Calculations on CsRbMg₂Sb₂ (No. 99) with r²SCAN yield a volume per atom of 35.6 Å³/atom.